C8H8Br2F2 (P21/c) by r2SCAN+rVV10 shifted to the HSE06 gap → refractive index at 589 nm normal to the ab plane 1.65, n_a(589 nm) 1.71, RI at 589 nm (along b) 1.72